Simulation summary

We ran r2SCAN on an O atom (bonded to 2 In, 1 Ga and 1 Zn; 3.93 Å from the defect) at interstitial H (charge -1; as H on metal; nearest metals Zn at 1.6 Å, In at 1.8 Å, Zn at 3.0 Å, Ga at 3.2 Å and In at 3.3 Å) in InGaZnO₄ quenched into the amorphous state at 270 K ps⁻¹ (remark: not checked against measurements; a learned potential made the glass; usually not the lowest form at this charge; includes a lasting rearrangement of the glass; without the cell's charged background, about 0.2 eV higher per unit of positive charge; with the core hole its sign may differ) and found that its initial-state O 1s core-level shift (CLS) from the mean O binding energy in the defect-free film is -0.20 eV and its initial-state contribution to the O 1s binding energy shift, referenced to the same atom with no defect present is -0.14 eV.